* elementary step Cu(CH<sub>3</sub>CH(CH<sub>3</sub>)NC(CH<sub>2</sub>)NCH(CH<sub>3</sub>)CH<sub>3</sub>)* -> Cu* + CH<sub>3</sub>CH(CH<sub>3</sub>)NC(CH<sub>2</sub>)NCH(CH<sub>3</sub>)CH<sub>3</sub>* over Al/Cu-terminated η2-CuAl(001), axis setting b < c < a: rev-vdW-DF2 Cu–N distance in the transition state, breaking bond 2.70 Å, magnitude of the TS imaginary frequency with the slab atoms held fixed 57 1/cm, q<sub>ads</sub>(TS), net Bader charge -1.82 e, ZPE(TS) − ZPE(reactant state) -0.04 eV